Calculated properties

Compound & Space group & System & Theory & Remark & Result & measured \\
\hline
aluminum niobate & No. 30 & - & r²SCAN+D3(BJ)-ATM & without LO-TO splitting & highest Γ-point phonon frequency 888 cm-1 & - \\
BaMg3S4 & No. 194 & - & optB88-vdW & doubtful & conduction-band effective mass 0.34 m₀ & - \\
MgCd2Se3 & P-3m1 & - & revM11 & - & calculated lowest direct bandgap 5.967 eV & - \\
KHf2N3 & No. 164 & - & DFT (r2SCAN) & - & m_h* (harmonic average over directions) 0.466 m₀ & - \\
KIrSe2 & No. 160 & - & mBEEF & - & formation energy per atom -0.6 eV per atom & - \\
LiInS & No. 63 & - & HISS & - & atomic volume 22 Å³ per atom & - \\
Ga5As3Se3 & No. 25 & - & DFT (r2SCAN) & - & atomic volume 24 Å³ per atom & - \\
SrRuTeO6 & No. 149 & - & r²SCAN+D3(BJ) & - & magnetic moment per atom 0.2 μB/atom & - \\
Au4AgSn3 & No. 25 & - & PBEsol+D3(BJ) & doubtful: it includes the strain energy of another functional's geometry & formation energy per atom -0.1 eV per atom & - \\
Na2LiTlI4 & No. 65 & - & DFT (LDA) & without LO-TO splitting & highest Γ-point phonon frequency 209 cm-1 & - \\
HgTlGaSnBr4 & No. 8 & - & HSEsol & - & calculated lowest direct bandgap 2.102 eV; m_h* (harmonic average over directions) 0.521 m₀ & - \\
Ca6AlGa3As8 & No. 1 & - & SCAN & doubtful: it includes the strain energy of another functional's geometry & formation energy per atom -1.0 eV per atom & - \\
HfCuGaAl & No. 47 & - & hybrid DFT (HSE06) & - & average DOS within approximately ±0.2 eV of the Fermi level 0.244 states/eV per atom; ⟨v_F⟩ 8.389 10⁵ m/s; shear modulus (VRH average) 75.74 GPa; aggregate Young's modulus Y (VRH) 187.5 GPa; ν (Hill average) 0.238; polycrystalline longitudinal sound velocity 5.007 km/s & - \\
Ag5AuZn4 & No. 5 & - & DFT-PBEsol & - & atomic volume 16 Å³ per atom & - \\
BaSi6N8O & Imm2 & -3.6% biaxial strain in the (001) plane & DFT (r2SCAN) & - & longest Ba–neighbour distance in the first coordination sphere 2.798 Å; out-of-plane strain ε_⊥ for the (001) orientation 1.571 % & - \\
PtAl4 & No. 166 & - & EAM (force field) & doubtful: it relaxed to a cell whose proportions differ from the given one's by over 8%; without LO-TO splitting & highest Γ-point phonon frequency 303 cm-1 & - \\
YScB4 & No. 51 & 2 + 2 superlattice & DFT (r2SCAN) & - & ρ(300 K) 14 μΩ·cm & - \\
Mg4RhAu & No. 123 & - & DFT (LDA) & - & calculated electronic band gap 0.0 eV & - \\
Nb3CoMo4 & P4/mmm & - & optB86b-vdW & - & average DOS within approximately ±0.2 eV of the Fermi level 0.918 states/eV per atom; spin polarization P close to the Fermi level -12.79 %; maximum local spin moment 1.144 Bohr magnetons & - \\
RaPbSe2 & No. 166 & - & hybrid DFT (HSE06) & - & calculated electronic band gap 2.1 eV & - \\
Fe3CoS4 & No. 121 & - & r²SCAN+D3(BJ) & - & formation energy per atom -0.4 eV per atom & - \\
KNbSe3 & No. 148 & - & DFT (r2SCAN) & - & formation energy per atom -1.1 eV per atom & - \\
PdNiIn2 & P4/mmm & - & PET-OMat-S (machine-learned potential) & - & incompressibility 109 GPa & - \\
Zr3Ti3Ge2Si & No. 189 & - & hybrid DFT (HSE06) & - & average DOS within approximately ±0.4 eV of the Fermi level 0.461 states/eV per atom & - \\
ferroelectric sodium nitrite & - & - & GAM & - & formation energy per atom -0.8 eV per atom & formation enthalpy = -85.9 kcal/mol (298 K) \\
ZrSnTe4 & No. 156 & - & HSE06+D3(BJ) & - & formation energy per atom -0.6 eV per atom & - \\
hexagonal Ni3Sn & - & - & r²SCAN+rVV10 & - & average DOS within approximately ±0.2 eV of the Fermi level 0.570 states/eV per atom; relative energy vs. the Pm-3m polymorph 2.15 meV atom⁻¹ & - \\
CaSb2SnO6 & No. 146 & - & rMS-RPBEl & doubtful & atomic volume 17 Å³ per atom & - \\
SrCaBr4 & No. 65 & - & DFT-PBEsol & - & atomic volume 35 Å³ per atom & - \\
SrCaNCl & No. 160 & - & BLYP+D3(BJ) & - & atomic volume 20 Å³ per atom & - \\
Ge6SiC & No. 160 & -0.5% uniaxial strain along [0001] & GFN1-xTB (tight binding) & - & atomic volume 21 Å³ per atom & - \\
Hf2CrMn3 & No. 166 & +0.75% uniaxial strain along [1-100] & MACE-MPA-0 (machine-learned potential) & - & atomic volume 15 Å³ per atom & - \\